DFT results

formula & case & method & remark & result \\
\hline
monolayer SnTe in the SnS structure & at +2% strain along the armchair axis with the other axis held, relaxed from a polar start & r²SCAN & not checked against measurements & calculated band gap 1.12 eV \\
Hf₀.₅Zr₀.₅O₂ in the tetragonal P42/nmc structure with Ba replacing 6.25% of the cations, charge-balanced by vacancies on 3.12% of the O sites & clamped to the polar phase's (111) plane at +2% biaxial strain, in its own lowest orientation, one quasi-random Hf15Zr15Ba2O62 cell & r²SCAN & not checked against measurements; the tetragonal cell is distorted, and is tetragonal only on average & calculated band gap (counting any defect levels) 4.19 eV \\